Calculated properties

## Au2Ag [Immm]
EAM (force field) results
cell volume per atom: 16.8 Å³/atom